Relaxed structures from a DFT study of Sc(MeCp)3 adsorbed on Al/Sc-terminated Al3Sc(111) precovered with 6.9 CH3 per nm²

They can include metastable forms and reference structures, such as a clean host or a free molecule. Learned potentials proposed many of the starting structures, and made any amorphous part.

A slab (Al84C32H63Sc29), relaxed in rev-vdW-DF2 with the first 56 atoms held:
208
Lattice="15.3199 0 0 -7.66 13.2674 0 0 0 30" pbc="T T F"
Sc 0 0 6
Al 7.66 0 6
Al 2.736 0.948 6
Al 10.396 0.948 6
Sc 5.471 1.895 6
Al 13.131 1.895 6
Al 0.547 2.843 6
Al 8.207 2.843 6
Al 3.283 3.791 6
Sc 10.943 3.791 6
Al -1.641 4.738 6
Al 6.019 4.738 6
Sc 1.094 5.686 6
Al 8.754 5.686 6
Al -3.83 6.634 6
Al 3.83 6.634 6
Al -1.094 7.581 6
Sc 6.566 7.581 6
Al 1.641 8.529 6
Al 9.301 8.529 6
Sc -3.283 9.477 6
Al 4.377 9.477 6
Al -0.547 10.424 6
Al 7.113 10.424 6
Al -5.471 11.372 6
Sc 2.189 11.372 6
Al -2.736 12.32 6
Al 4.924 12.32 6
Al 6.019 0.316 8.364
Al 13.678 0.316 8.364
Al 1.094 1.264 8.364
Sc 8.754 1.264 8.364
Al 3.83 2.211 8.364
Al 11.49 2.211 8.364
Sc -1.094 3.159 8.364
Al 6.566 3.159 8.364
Al 1.641 4.107 8.364
Al 9.301 4.107 8.364
Sc 4.377 5.054 8.364
Al 12.037 5.054 8.364
Al -0.547 6.002 8.364
Al 7.113 6.002 8.364
Al 2.189 6.95 8.364
Sc 9.848 6.95 8.364
Al -2.736 7.897 8.364
Al 4.924 7.897 8.364
Sc 0 8.845 8.364
Al 7.66 8.845 8.364
Al -4.924 9.793 8.364
Al 2.736 9.793 8.364
Al -2.189 10.74 8.364
Sc 5.471 10.74 8.364
Al 0.547 11.688 8.364
Al 8.207 11.688 8.364
Sc -4.377 12.636 8.364
Al 3.283 12.636 8.364
Sc 12.037 0.591 10.749
Al 7.047 1.55 10.692
Al 12.519 3.444 10.692
Al 2.671 5.34 10.691
Sc -2.189 6.277 10.749
Al 8.142 7.235 10.692
Sc 3.283 8.173 10.746
Al -1.707 9.131 10.69
Sc 8.756 10.069 10.747
Al 3.765 11.025 10.689
Sc -1.094 11.964 10.75
Al -6.083 12.922 10.691
Al 4.352 0.619 10.774
Al -0.554 1.597 10.774
Sc 2.189 2.487 10.75
Al 9.823 2.514 10.773
Al 4.918 3.492 10.774
Al -0.025 4.409 10.773
Sc 7.66 4.382 10.75
Al 10.389 5.387 10.774
Al 5.447 6.305 10.775
Al 0.54 7.283 10.771
Al -4.401 8.2 10.773
Al 6.012 9.179 10.774
Al 1.068 10.095 10.769
Al -3.836 11.074 10.773
Al 6.542 11.99 10.772
Al 1.634 12.97 10.77
Al 7.572 0.164 12.987
Al 13.043 2.058 12.989
Al 3.195 3.956 12.988
Al 8.666 5.85 12.987
Al -1.186 7.745 12.986
Al 4.285 9.639 12.99
Al -5.559 11.536 12.987
Al 2.842 0.878 13.123
Al 10.461 0.892 13.143
Al 8.312 2.774 13.126
Al -1.536 4.667 13.123
Al 3.938 6.567 13.123
Al 1.707 8.467 13.139
Al 9.41 8.459 13.119
Al -0.443 10.352 13.12
Al 7.183 10.364 13.142
Al 5.031 12.245 13.122
Sc 15.286 0.051 13.169
Sc 5.437 1.947 13.173
Al 0.615 2.784 13.154
Sc 10.908 3.842 13.172
Al 6.086 4.682 13.156
Sc 1.059 5.738 13.167
Al -3.763 6.574 13.153
Sc 6.532 7.635 13.174
Sc -3.317 9.528 13.171
Sc 2.153 11.423 13.159
Al -2.667 12.261 13.155
C 3.73 1.329 14.997
C 0.47 1.869 15.04
C 9.203 3.219 15.001
C 5.943 3.771 15.043
C -0.652 5.116 14.999
C 11.413 5.661 15.039
C 4.817 7.027 14.996
C 1.567 7.526 15.009
C -5.026 8.911 14.995
C 7.04 9.434 15.018
C 0.45 10.797 14.992
C -2.806 11.346 15.041
C 5.931 12.681 14.995
C 2.659 13.248 15.024
H 1.512 10.588 15.248
H 2.88 12.183 15.248
H 0.716 0.812 15.28
H 4.787 1.117 15.27
H 6.181 2.714 15.286
H 10.26 3.004 15.269
H 11.654 4.603 15.281
H 0.406 4.906 15.269
H 1.823 6.472 15.251
H 5.874 6.822 15.272
H 7.313 8.383 15.262
H -3.97 8.7 15.268
H -2.565 10.288 15.279
H 6.993 12.484 15.258
H 9.379 0.237 15.537
H 13.294 0.358 15.479
H 3.184 0.532 15.532
H 11.133 0.517 15.539
H -0.481 2.106 15.541
H 3.447 2.285 15.465
H 8.655 2.423 15.535
H 4.995 4.017 15.544
H 8.923 4.174 15.471
H -1.198 4.318 15.532
H 10.464 5.904 15.542
H -0.936 6.071 15.466
H 4.277 6.222 15.524
H 0.622 7.76 15.525
H 4.526 7.975 15.476
H 2.365 8.091 15.517
H 9.747 8.114 15.529
H 6.091 9.648 15.529
H -5.311 9.866 15.462
H -0.087 9.994 15.527
H 7.825 10.013 15.533
H -3.754 11.587 15.545
H 0.166 11.75 15.466
H 5.406 11.861 15.515
H 1.265 2.43 15.556
H 6.743 4.329 15.557
H -3.108 6.219 15.554
H -2.007 11.903 15.556
H 3.821 11.483 17.097
H 1.911 9.578 17.375
C 3.949 10.496 17.53
H 3.003 6.35 17.743
C 2.952 9.501 17.676
H 1.615 11.977 17.67
H 11.594 0.339 18.018
C 5.159 9.978 18.065
H 6.117 10.495 18.093
C 3.54 8.362 18.296
C 4.91 8.656 18.493
C 2.854 7.059 18.576
H 1.768 7.19 18.695
H 10.557 1.539 18.803
C 1.701 11.978 18.754
H 5.636 7.984 18.941
C 11.129 0.612 18.978
H 0.278 10.364 19.355
H 3.243 6.575 19.485
C 2.581 12.793 19.506
C 1.016 11.114 19.636
H 11.934 0.855 19.688
Sc 3.473 10.38 19.98
H 7.177 9.076 20.054
H 7.268 10.813 20.425
C 7 9.827 20.835
C 2.386 12.463 20.877
C 1.424 11.428 20.96
H 4.921 7.693 21.063
C 5.593 9.804 21.348
C 4.726 8.691 21.446
H 7.707 9.615 21.654
H 2.884 12.952 21.711
H 1.037 10.972 21.867
C 4.947 10.89 22.014
H 5.368 11.888 22.136
C 3.563 9.081 22.167
H 2.721 8.438 22.416
C 3.732 10.426 22.562
H 3.024 11.016 23.134

A slab (Al84C32H63Sc29), relaxed in rev-vdW-DF2 with the first 56 atoms held:
208
Lattice="15.3199 0 0 -7.66 13.2674 0 0 0 30" pbc="T T F"
Sc 0 0 6
Al 7.66 0 6
Al 2.736 0.948 6
Al 10.396 0.948 6
Sc 5.471 1.895 6
Al 13.131 1.895 6
Al 0.547 2.843 6
Al 8.207 2.843 6
Al 3.283 3.791 6
Sc 10.943 3.791 6
Al -1.641 4.738 6
Al 6.019 4.738 6
Sc 1.094 5.686 6
Al 8.754 5.686 6
Al -3.83 6.634 6
Al 3.83 6.634 6
Al -1.094 7.581 6
Sc 6.566 7.581 6
Al 1.641 8.529 6
Al 9.301 8.529 6
Sc -3.283 9.477 6
Al 4.377 9.477 6
Al -0.547 10.424 6
Al 7.113 10.424 6
Al -5.471 11.372 6
Sc 2.189 11.372 6
Al -2.736 12.32 6
Al 4.924 12.32 6
Al 6.019 0.316 8.364
Al 13.678 0.316 8.364
Al 1.094 1.264 8.364
Sc 8.754 1.264 8.364
Al 3.83 2.211 8.364
Al 11.49 2.211 8.364
Sc -1.094 3.159 8.364
Al 6.566 3.159 8.364
Al 1.641 4.107 8.364
Al 9.301 4.107 8.364
Sc 4.377 5.054 8.364
Al 12.037 5.054 8.364
Al -0.547 6.002 8.364
Al 7.113 6.002 8.364
Al 2.189 6.95 8.364
Sc 9.848 6.95 8.364
Al -2.736 7.897 8.364
Al 4.924 7.897 8.364
Sc 0 8.845 8.364
Al 7.66 8.845 8.364
Al -4.924 9.793 8.364
Al 2.736 9.793 8.364
Al -2.189 10.74 8.364
Sc 5.471 10.74 8.364
Al 0.547 11.688 8.364
Al 8.207 11.688 8.364
Sc -4.377 12.636 8.364
Al 3.283 12.636 8.364
Al 7.046 1.552 10.69
Al 12.519 3.443 10.69
Al 2.672 5.339 10.69
Sc -2.188 6.278 10.747
Al 8.142 7.236 10.692
Sc 3.284 8.173 10.749
Al -1.708 9.132 10.69
Sc 8.755 10.069 10.749
Al 3.766 11.026 10.691
Sc -1.094 11.966 10.746
Al -6.083 12.921 10.692
Al 4.352 0.618 10.776
Sc 12.037 0.591 10.75
Al -0.553 1.596 10.773
Sc 2.19 2.486 10.751
Al 9.824 2.514 10.774
Al 4.918 3.493 10.774
Al -0.024 4.407 10.769
Sc 7.66 4.383 10.75
Al 10.389 5.388 10.773
Al 5.447 6.304 10.774
Al 0.541 7.284 10.77
Al -4.401 8.201 10.775
Al 6.013 9.178 10.773
Al 1.07 10.097 10.769
Al -3.835 11.074 10.776
Al 6.541 11.99 10.774
Al 1.635 12.97 10.773
Al 7.572 0.169 12.984
Al 13.044 2.058 12.987
Al 3.196 3.955 12.989
Al 8.666 5.852 12.988
Al -1.179 7.748 12.982
Al 4.292 9.642 12.985
Al -5.558 11.535 12.989
Al 2.843 0.875 13.127
Al 8.315 2.776 13.124
Al -1.534 4.663 13.107
Al 3.935 6.563 13.124
Al 1.711 8.471 13.145
Al 9.407 8.46 13.118
Al -0.437 10.355 13.107
Al 5.032 12.25 13.124
Sc 15.287 0.05 13.172
Al 10.464 0.89 13.154
Sc 5.438 1.947 13.172
Al 0.618 2.781 13.152
Sc 10.911 3.844 13.17
Al 6.087 4.681 13.155
Sc 1.061 5.734 13.159
Al -3.761 6.576 13.15
Sc 6.53 7.633 13.172
Sc -3.315 9.529 13.18
Al 7.182 10.365 13.152
Sc 2.155 11.423 13.167
Al -2.661 12.258 13.156
C 3.733 1.32 15
C 0.472 1.879 15.043
C 9.205 3.229 14.998
C 5.944 3.766 15.04
C -0.635 5.111 14.974
C 11.42 5.661 15.039
C 4.816 7.017 14.999
C 1.556 7.569 15.033
C -5.031 8.914 14.987
C 7.038 9.45 15.039
C 0.46 10.841 14.963
C -2.799 11.331 15.036
C 5.924 12.699 14.998
C 2.667 13.252 15.043
H 0.708 0.822 15.287
H 4.792 1.11 15.268
H 6.183 2.708 15.28
H 10.262 3.016 15.269
H 11.672 4.608 15.285
H 0.419 4.89 15.252
H 1.786 6.51 15.28
H 5.872 6.807 15.273
H 7.282 8.393 15.279
H -3.975 8.711 15.27
H -2.552 10.278 15.296
H 1.498 10.573 15.261
H 2.894 12.191 15.284
H 6.981 12.484 15.268
H -0.906 6.079 15.422
H 0.215 11.814 15.417
H 9.382 0.238 15.548
H 13.305 0.388 15.466
H 3.192 0.519 15.534
H -0.478 2.126 15.543
H 3.449 2.273 15.472
H 8.658 2.434 15.534
H 4.996 4.01 15.544
H 8.923 4.186 15.464
H -1.192 4.33 15.519
H 10.475 5.904 15.547
H -3.101 6.234 15.536
H 4.269 6.222 15.535
H 0.598 7.822 15.511
H 4.531 7.974 15.463
H 9.746 8.114 15.519
H 6.089 9.69 15.541
H -5.318 9.867 15.459
H -0.142 10.086 15.498
H -3.744 11.574 15.546
H -2.001 11.895 15.547
H 5.376 11.905 15.532
H 11.134 0.534 15.554
H 1.272 2.436 15.558
H 6.744 4.322 15.555
H 2.35 8.124 15.559
H 7.836 10.009 15.553
H -1.734 7.202 16.971
C -1.83 8.161 17.471
H 0.27 8.943 17.532
H 0.329 6.449 17.63
H -2.24 5.064 17.815
C -0.785 9.07 17.764
H -4.03 8.27 17.88
C -3.042 8.721 17.956
H -0.615 12.185 17.999
H -1.245 3.725 18.408
C -1.347 10.205 18.416
C -2.742 9.992 18.494
C -1.765 4.648 18.717
C 0.179 6.39 18.705
C -0.609 11.445 18.818
H -3.456 10.68 18.939
H 0.445 11.234 19.053
H 12.756 4.356 19.415
C -0.81 5.612 19.357
H 1.699 7.829 19.483
C 0.884 7.133 19.676
H -1.065 11.929 19.695
Sc -1.52 8.058 19.945
H -5.119 9.614 19.894
H 9.977 7.866 20.132
C -5.041 8.801 20.628
C -0.663 5.837 20.755
C 0.377 6.777 20.954
H -2.846 10.768 21.117
C -3.671 8.696 21.225
H 9.534 9.003 21.416
C -2.741 9.738 21.445
H -1.246 5.343 21.527
H -3.633 6.557 21.887
H 0.75 7.139 21.908
C -3.141 7.529 21.855
C -1.652 9.225 22.203
C -1.933 7.873 22.499
H -0.785 9.791 22.54
H -1.301 7.201 23.07

A slab (Al84C32H63Sc29), relaxed in rev-vdW-DF2 with the first 56 atoms held:
208
Lattice="15.3199 0 0 -7.66 13.2674 0 0 0 30" pbc="T T F"
Sc 0 0 6
Al 7.66 0 6
Al 2.736 0.948 6
Al 10.396 0.948 6
Sc 5.471 1.895 6
Al 13.131 1.895 6
Al 0.547 2.843 6
Al 8.207 2.843 6
Al 3.283 3.791 6
Sc 10.943 3.791 6
Al -1.641 4.738 6
Al 6.019 4.738 6
Sc 1.094 5.686 6
Al 8.754 5.686 6
Al -3.83 6.634 6
Al 3.83 6.634 6
Al -1.094 7.581 6
Sc 6.566 7.581 6
Al 1.641 8.529 6
Al 9.301 8.529 6
Sc -3.283 9.477 6
Al 4.377 9.477 6
Al -0.547 10.424 6
Al 7.113 10.424 6
Al -5.471 11.372 6
Sc 2.189 11.372 6
Al -2.736 12.32 6
Al 4.924 12.32 6
Al 6.019 0.316 8.364
Al 13.678 0.316 8.364
Al 1.094 1.264 8.364
Sc 8.754 1.264 8.364
Al 3.83 2.211 8.364
Al 11.49 2.211 8.364
Sc -1.094 3.159 8.364
Al 6.566 3.159 8.364
Al 1.641 4.107 8.364
Al 9.301 4.107 8.364
Sc 4.377 5.054 8.364
Al 12.037 5.054 8.364
Al -0.547 6.002 8.364
Al 7.113 6.002 8.364
Al 2.189 6.95 8.364
Sc 9.848 6.95 8.364
Al -2.736 7.897 8.364
Al 4.924 7.897 8.364
Sc 0 8.845 8.364
Al 7.66 8.845 8.364
Al -4.924 9.793 8.364
Al 2.736 9.793 8.364
Al -2.189 10.74 8.364
Sc 5.471 10.74 8.364
Al 0.547 11.688 8.364
Al 8.207 11.688 8.364
Sc -4.377 12.636 8.364
Al 3.283 12.636 8.364
Sc 12.037 0.592 10.749
Al 7.048 1.549 10.691
Sc 2.189 2.487 10.749
Al 12.519 3.445 10.691
Sc 7.66 4.382 10.75
Al 2.671 5.34 10.691
Sc -2.188 6.278 10.749
Al 8.142 7.235 10.69
Sc 3.283 8.173 10.75
Al -1.706 9.13 10.691
Sc 8.755 10.069 10.747
Al 3.765 11.026 10.691
Sc -1.093 11.964 10.748
Al -6.083 12.921 10.689
Al 4.353 0.619 10.772
Al -0.554 1.598 10.77
Al 9.823 2.514 10.774
Al 4.918 3.493 10.773
Al -0.025 4.41 10.773
Al 10.389 5.386 10.772
Al 5.447 6.304 10.774
Al 0.541 7.283 10.773
Al -4.402 8.199 10.771
Al 6.012 9.178 10.773
Al 1.07 10.095 10.774
Al -3.837 11.074 10.773
Al 6.54 11.991 10.77
Al 1.635 12.969 10.773
Al 7.574 0.164 12.986
Al 13.044 2.06 12.987
Al 3.195 3.956 12.988
Al 8.667 5.849 12.986
Al -1.181 7.746 12.986
Al 4.289 9.641 12.988
Al -5.561 11.537 12.99
Al 2.844 0.876 13.119
Al 0.616 2.788 13.148
Al 8.314 2.773 13.123
Al -1.535 4.669 13.123
Al -3.761 6.572 13.15
Al 3.937 6.565 13.124
Al 9.409 8.457 13.113
Al -0.439 10.355 13.122
Al 7.183 10.364 13.149
Al 5.028 12.25 13.116
Al -2.667 12.259 13.146
Sc 15.286 0.052 13.159
Al 10.464 0.888 13.154
Sc 5.438 1.946 13.169
Sc 10.909 3.841 13.171
Al 6.087 4.68 13.154
Sc 1.061 5.739 13.171
Sc 6.532 7.633 13.17
Al 1.71 8.471 13.153
Sc -3.316 9.527 13.166
Sc 2.155 11.423 13.172
C 3.749 1.325 14.983
C 0.475 1.873 15.03
C 9.203 3.223 14.997
C 5.945 3.769 15.042
C -0.646 5.116 14.998
C 11.416 5.666 15.039
C 4.824 7.016 14.998
C 1.567 7.556 15.039
C -5.011 8.907 14.977
C 7.051 9.434 15.029
C 0.445 10.805 14.998
C -2.811 11.341 15.025
C 5.916 12.698 14.986
C 2.665 13.241 15.042
H -3.956 8.681 15.246
H 6.98 12.499 15.239
H 0.707 0.811 15.257
H 4.806 1.106 15.253
H 6.186 2.712 15.282
H 10.261 3.01 15.268
H 11.654 4.608 15.282
H 0.411 4.903 15.267
H 1.807 6.498 15.28
H 5.88 6.801 15.269
H 7.291 8.376 15.268
H -2.56 10.283 15.26
H 1.502 10.594 15.271
H 2.909 12.183 15.281
H 9.376 0.213 15.546
H 13.287 0.381 15.462
H 3.206 0.523 15.513
H -0.468 2.12 15.54
H 3.469 2.278 15.462
H 1.285 2.417 15.544
H 8.658 2.426 15.532
H 4.996 4.012 15.544
H 8.921 4.178 15.465
H -1.192 4.318 15.531
H 10.468 5.912 15.541
H -0.928 6.071 15.468
H 4.275 6.222 15.533
H 0.618 7.799 15.542
H 4.544 7.973 15.465
H 9.756 8.115 15.512
H 6.109 9.681 15.544
H -5.283 9.86 15.456
H -0.101 10.008 15.532
H 7.861 9.988 15.53
H -3.754 11.576 15.54
H 0.161 11.761 15.465
H -2.012 11.9 15.54
H 5.387 11.889 15.521
H 11.123 0.534 15.555
H 6.744 4.328 15.556
H -3.104 6.223 15.553
H 2.365 8.113 15.555
H 7.614 11.739 17.21
H 1.615 0.584 17.377
C -6.671 11.706 17.536
C -5.794 12.821 17.623
H -2.967 9.678 17.827
H 8.987 9.542 18.003
C -5.955 10.561 17.958
C -4.535 12.346 18.052
H 5.645 12.606 18.105
H -3.644 12.948 18.203
C -4.632 10.956 18.301
H 6.678 10.05 18.544
H 3.497 1.761 18.666
C -3.516 10.045 18.712
H 1.896 2.448 19.027
C 5.482 12.676 19.192
H -3.889 9.161 19.251
H -2.785 10.556 19.357
H 4.42 12.441 19.375
H 13.296 0.458 19.489
C 2.83 2.078 19.479
C 6.843 10.479 19.53
H 3.31 2.938 19.975
C 6.377 11.746 19.956
Sc -6.342 12.032 19.99
H -3.261 12.974 20.405
C 2.569 0.986 20.473
H 8.124 8.945 20.528
C 7.623 9.911 20.561
C -4.223 13.204 20.855
H 0.602 1.623 21.334
C 6.827 11.928 21.295
C 1.444 0.931 21.352
C 7.595 10.8 21.67
H 6.591 12.786 21.919
C -4.797 12.516 21.96
C -6.002 13.169 22.296
H -4.356 11.67 22.485
H 8.06 10.623 22.636
H -6.674 12.893 23.101

A slab (Al84C32H63Sc29), relaxed in rev-vdW-DF2 with the first 56 atoms held:
208
Lattice="15.3199 0 0 -7.66 13.2674 0 0 0 30" pbc="T T F"
Sc 0 0 6
Al 7.66 0 6
Al 2.736 0.948 6
Al 10.396 0.948 6
Sc 5.471 1.895 6
Al 13.131 1.895 6
Al 0.547 2.843 6
Al 8.207 2.843 6
Al 3.283 3.791 6
Sc 10.943 3.791 6
Al -1.641 4.738 6
Al 6.019 4.738 6
Sc 1.094 5.686 6
Al 8.754 5.686 6
Al -3.83 6.634 6
Al 3.83 6.634 6
Al -1.094 7.581 6
Sc 6.566 7.581 6
Al 1.641 8.529 6
Al 9.301 8.529 6
Sc -3.283 9.477 6
Al 4.377 9.477 6
Al -0.547 10.424 6
Al 7.113 10.424 6
Al -5.471 11.372 6
Sc 2.189 11.372 6
Al -2.736 12.32 6
Al 4.924 12.32 6
Al 6.019 0.316 8.364
Al 13.678 0.316 8.364
Al 1.094 1.264 8.364
Sc 8.754 1.264 8.364
Al 3.83 2.211 8.364
Al 11.49 2.211 8.364
Sc -1.094 3.159 8.364
Al 6.566 3.159 8.364
Al 1.641 4.107 8.364
Al 9.301 4.107 8.364
Sc 4.377 5.054 8.364
Al 12.037 5.054 8.364
Al -0.547 6.002 8.364
Al 7.113 6.002 8.364
Al 2.189 6.95 8.364
Sc 9.848 6.95 8.364
Al -2.736 7.897 8.364
Al 4.924 7.897 8.364
Sc 0 8.845 8.364
Al 7.66 8.845 8.364
Al -4.924 9.793 8.364
Al 2.736 9.793 8.364
Al -2.189 10.74 8.364
Sc 5.471 10.74 8.364
Al 0.547 11.688 8.364
Al 8.207 11.688 8.364
Sc -4.377 12.636 8.364
Al 3.283 12.636 8.364
Sc 12.038 0.592 10.748
Al 7.048 1.549 10.692
Sc 2.19 2.487 10.747
Al 12.519 3.444 10.691
Sc 7.659 4.384 10.748
Al 2.67 5.341 10.691
Sc -2.187 6.278 10.747
Al 8.141 7.237 10.69
Al -1.706 9.131 10.691
Sc 8.754 10.069 10.75
Al 3.765 11.025 10.691
Sc -1.094 11.964 10.75
Al -6.083 12.921 10.691
Al 4.353 0.618 10.773
Al -0.553 1.597 10.772
Al 9.824 2.515 10.772
Al 4.918 3.492 10.773
Al -0.025 4.409 10.775
Al 10.389 5.389 10.773
Al 5.445 6.304 10.774
Al 0.541 7.282 10.774
Al -4.402 8.2 10.773
Sc 3.282 8.173 10.75
Al 6.012 9.178 10.773
Al 1.069 10.095 10.773
Al -3.836 11.074 10.773
Al 6.541 11.99 10.772
Al 1.635 12.969 10.773
Al 7.573 0.164 12.989
Al 13.043 2.06 12.988
Al 3.196 3.956 12.985
Al 8.664 5.852 12.984
Al -1.183 7.746 12.986
Al 4.289 9.64 12.988
Al -5.56 11.537 12.989
Al 2.843 0.878 13.121
Al 10.462 0.889 13.149
Al 0.619 2.786 13.147
Al 8.31 2.774 13.116
Al -1.536 4.666 13.126
Al -3.761 6.577 13.138
Al 3.935 6.564 13.124
Al 9.407 8.46 13.123
Al -0.442 10.354 13.122
Al 5.031 12.245 13.116
Sc 15.286 0.052 13.165
Sc 5.437 1.946 13.171
Sc 10.907 3.845 13.171
Al 6.085 4.679 13.152
Sc 1.058 5.737 13.175
Sc 6.531 7.632 13.171
Al 1.709 8.469 13.154
Sc -3.317 9.529 13.17
Al 7.182 10.365 13.153
Sc 2.153 11.422 13.168
Al -2.667 12.26 13.152
C 3.735 1.326 14.995
C 0.487 1.877 15.03
C 9.187 3.239 14.982
C 5.941 3.765 15.04
C -0.648 5.123 14.993
C 11.414 5.661 15.014
C 4.826 7.014 14.997
C 1.567 7.559 15.042
C -5.021 8.902 14.998
C 7.039 9.46 15.043
C 0.446 10.806 14.997
C -2.811 11.347 15.038
C 5.918 12.699 14.989
C 2.674 13.229 15.031
H 0.701 0.813 15.271
H 4.791 1.107 15.267
H 6.189 2.709 15.282
H 10.246 3.05 15.26
H 11.661 4.609 15.276
H 0.404 4.894 15.269
H 1.801 6.5 15.284
H 5.883 6.8 15.267
H 7.272 8.4 15.284
H -3.963 8.688 15.265
H -2.572 10.289 15.279
H 1.501 10.584 15.268
H 2.884 12.165 15.272
H 6.974 12.485 15.263
H 13.299 0.396 15.439
H 8.889 4.193 15.446
H 3.183 0.533 15.529
H 11.165 0.492 15.52
H -0.453 2.149 15.531
H 3.459 2.284 15.464
H 1.301 2.416 15.54
H 8.654 2.436 15.521
H 4.991 4.003 15.541
H -1.207 4.344 15.542
H 10.467 5.904 15.52
H -0.915 6.088 15.453
H -3.108 6.224 15.527
H 4.28 6.218 15.533
H 0.62 7.808 15.545
H 4.546 7.97 15.465
H 9.754 8.104 15.53
H 6.091 9.708 15.545
H -5.301 9.857 15.47
H -0.108 10.015 15.532
H -3.759 11.591 15.542
H 0.171 11.765 15.463
H 5.364 11.913 15.53
H 9.403 0.237 15.553
H 6.736 4.329 15.555
H 2.369 8.113 15.555
H 7.842 10.012 15.557
H -2.011 11.903 15.553
H 11.017 1.872 17.161
H 13.662 1.404 17.375
C 11.764 2.575 17.523
C 13.16 2.329 17.638
C 11.527 3.905 17.939
H 10.564 4.407 17.954
H -2.119 6.54 17.991
H 8.91 3.03 18.135
C -1.559 3.494 18.168
H 6.164 12.498 18.211
H -0.501 3.639 18.373
C -2.574 4.471 18.376
H 8.948 1.286 18.486
C -2.365 5.88 18.841
C 8.8 2.283 18.932
H 0.033 1.346 18.992
H 4.744 12.107 19.209
C 5.821 12.338 19.244
H 7.753 2.33 19.276
H -3.266 6.289 19.32
H -1.532 5.955 19.557
H 6.329 11.435 19.621
C -0.581 1.261 19.886
Sc 12.331 2.43 19.992
C 13.771 0.255 20.117
C 9.732 2.52 20.082
H 10.041 4.733 20.111
C 10.205 3.761 20.569
H 9.928 0.46 20.935
C 10.156 1.523 21.011
C -0.609 2.177 20.96
H 0.014 3.064 21.065
C 13.188 0.522 21.389
C 10.904 3.535 21.789
C 13.766 1.704 21.91
H 4.782 13.166 21.875
C 10.821 2.158 22.084
H 11.367 4.301 22.41
H 13.551 2.161 22.872
H 11.244 1.665 22.953
